Computed values

crystal  case  method  remark  log₁₀ of the net reaction rate per surface site (s⁻¹) at 150 °C, side reactions ignored  log₁₀ of the net reaction rate per surface site (s⁻¹) at 250 °C, side reactions ignored  log₁₀ of the net reaction rate per surface site (s⁻¹) at 350 °C, side reactions ignored  log₁₀ of the net reaction rate per surface site (s⁻¹) at 450 °C, side reactions ignored
a-HfO2:OH (6.7 per nm²) with O-Ru(cymene)(chd·H)* from the O-H* + Ru(cymene)(chd) step  reaction Ru(cymene)(chd·H)* + H2 → Ru(chd·H)(H2)* + cymene (with the co-reactant's H-H bond parted), 1.19 nm² supercell, gas pressure 10 Pa  transition-state theory on optB88-vdW//r²SCAN+rVV10  not checked against measurements; a lower path may exist; a structure isn't fully relaxed; crowded by its periodic images; one patch of a glass that a learned potential made; the saddle may be that of another motion; with estimated vibrations  -10.5  -7.7  -5.8  -4.4